Simulation summary

We ran r2SCAN meta-GGA on IrRh$_2$Y$_3$ (space group No. 123) and found that its mean Bader charge on yttrium atoms is 1.64 e, its mean Bader charge on rhodium atoms is -1.56 e and its mean Bader charge on iridium atoms is -1.80 e. When CoMg$_6$CuO$_8$ (space group No. 123) is calculated with r2SCAN+U, the mean Bader charge on copper atoms is 1.08 e, the mean Bader charge on magnesium atoms is 1.75 e, the mean Bader charge on cobalt atoms is 1.34 e and the mean Bader charge on oxygen atoms is -1.61 e. When MoS$_3$O$_9$ (space group No. 9) is calculated with r2SCAN+U, the mean Bader charge on molybdenum atoms is 2.48 e, the mean Bader charge on sulfur atoms is 3.06 e and the mean Bader charge on oxygen atoms is -1.30 e. When Sr2Mg17 (space group P63/mmc) is calculated with r2SCAN meta-GGA, the mean Bader charge on strontium atoms is 1.28 e.